First-principles data

| Compound | System | Theory | Remark | Result |
|---|---|---|---|---|
| diamond cubic silicon | F-Pt pair (F_i–Pt_Si), charge -1, C1 but nearly Cs symmetry, local vibrational mode: the only one found about its light atoms, mainly a stretch of Si-F | RPBE at r2SCAN's lattice | further local modes may be missing | harmonic mode frequency ω (64-site supercell, Brillouin zone sampled at one point) 706 cm^-1 |
| amorphous SiO2 with 4.1 OH/nm² | band of the O-H stretch of hydrogen-bonded OH bonded to Si (the higher in wavenumber of 2 such; one mode per cell) at the reacting site before the step O-H* + Hf(NEtMe)4 → O-Hf(NEtMe)3* + HNEtMe, cell area 1.5 nm² | DFT (PBEsol) | such values missed their lab check in r2SCAN+rVV10; one small patch, and a learned potential made the glass | harmonic vibrational wavenumber ν̃ 3364 cm^-1 |